Computed values

1. W substituting for Ru at the Σ3 (111)[1-10] symmetric tilt grain boundary in CsCl-type RuAl, substituting for Ru 1.2 Å from the boundary plane, one solute atom per 0.62 nm²: r²SCAN (remark: not checked against measurements) segregation energy relative to a substitutional site in bulk RuAl (negative = favorable segregation) -0.80 eV
2. Cl substituting for Ru at the coincidence interface of RuAl(110) with Ta-terminated WC-type TaN(0001), substituting for Ru 0.5 Å from the interface plane, one solute atom per 1.51 nm², matched at 6:10 surface cells, rotated by 24.7°, TaN strained by 1.6% and -0.5%: r²SCAN (remark: not checked against measurements; an idealized interface, with no sites tried inside the TaN) segregation energy relative to a substitutional site in bulk RuAl (negative = favorable segregation) -0.36 eV
3. Si substituting for Ru at the metastable form of the coincidence interface of RuAl(110) with O-terminated α-quartz SiO2(0001), one solute atom per 1.26 nm², matched at 10:6 surface cells, rotated by 0°, SiO2 strained by 1.1% and -1%: RPBE (remark: not checked against measurements; an idealized interface, with no sites tried inside the SiO2; the partner has distorted; the clean interface may be only metastable; the host has moments that may be an artifact; the interface was relaxed in a higher electronic state) energy of the solute at its most stable segregation site minus that on a substitutional site in bulk RuAl -3.05 eV
4. Ru-site Cl at the commensurate RuAl(110)/TiN(111) heterointerface, N-terminated on the TiN side, substituting on the most open Ru site, one solute atom per 1.64 nm², matched at 13:21 surface cells, rotated by 11.3°, TiN strained by 1.7% and -1.2%: r²SCAN (remark: not checked against measurements; an idealized interface, with no sites tried inside the TiN) segregation energy relative to a substitutional site in bulk RuAl (negative = favorable segregation) -0.18 eV
5. Si substituting for Al at the coincidence interface of RuAl(110) with Si-terminated 3C-SiC(111), one solute atom per 1.64 nm², matched at 13:20 surface cells, rotated by 16.1°, SiC strained by 0.8% and -1.3%: r²SCAN (remark: not checked against measurements; an idealized interface, with no sites tried inside the SiC; the host has moments that may be an artifact) energy of the solute at its most stable segregation site minus that on a substitutional site in bulk RuAl -0.19 eV